DFT results

compound  system  method  remark  absolute value of the transition-state imaginary frequency, frozen slab [1/cm]  net charge on the adsorbate at the saddle point (Bader partitioning) [e]  zero-point energy correction to the forward activation energy [eV]
the reaction Ni(iPr-amd)2* → Ni(CH3CH(CH3)NC(CH3)NC(CH3)CH3)(iPr-amd)* + H* on Al/Ni-terminated NiAl(110) precovered with 21.9 Ni per nm²  1.64 nm² cell, iPr-amd: N,N'-diisopropylacetamidinate  rev-vdW-DF2  the program warned about an electronic state  920  -0.44  -0.18